{"compound": "CaHfN2", "space_group": "R-3m, #166", "method": "r2SCANh", "computed bandgap energy [eV]": 1.5}
{"compound": "PdPt5Ag2", "space_group": "Immm, #71", "system": "uniaxial [001] strain of +1.6%, laterally clamped", "method": "r2SCAN+SOC", "N(E) within ~0.2 eV of EF [states/eV per atom]": 0.870}
{"compound": "CaAgTeCl", "space_group": "R-3m, #166", "method": "r2SCAN+D3(BJ)", "electron band mass [mₑ]": 0.30}
{"compound": "Cu3BiTe4", "space_group": "I4/mmm", "method": "DFT (r2SCAN)", "ρ_calc [g cm⁻³]": 7.738, "average nearest-neighbor distance ⟨dNN⟩ [Å]": 2.755, "unit-cell edge length a [Å]": 5.886, "length of lattice vector c [Å]": 11.27, "mean distance between the copper site and the 6 closest atoms [Å]": 2.882}
{"compound": "TaNbAu10", "space_group": "C2/m, #12", "method": "OFR2", "N(E) within ~0.4 eV of EF [states/eV per atom]": 0.688}
{"compound": "YAl3O6", "space_group": "R3, #146", "system": "under uniaxial strain of +0.75% in the [0001] direction", "method": "BLYP", "computed bandgap energy [eV]": 4.9}
{"compound": "HfInS", "space_group": "P4/nmm, #129", "method": "DFT-PBEsol", "cell volume per atom [Å^3/atom]": 19}
{"compound": "Cd2HgS2Te", "space_group": "Imm2, #44", "system": "+1.5% (010) biaxial strain", "method": "hybrid DFT (HSE06)", "computed minimum direct band gap [eV]": 0.903, "ΔE vs. the undeformed cell [meV/atom]": 3.365, "average in-plane stress (tensile positive) [GPa]": 1.255}
{"compound": "Ag2Au2SnPbO4", "space_group": "C2", "method": "HISS+SOC", "cell volume per atom [Å^3/atom]": 17}
{"compound": "Be2Zn2STe3", "space_group": "Pmm2", "method": "AM05", "directional harmonic mean hole mass ⟨1/mh*⟩⁻¹ [mₑ]": 0.289}
{"compound": "MgZnSi2As4", "space_group": "Pc, #7", "method": "DFT-PBEsol", "computed minimum direct band gap [eV]": 1.056}
{"compound": "InGaAl4N3P3", "space_group": "Cm", "method": "DFT-PBEsol", "cell volume per atom [Å^3/atom]": 16}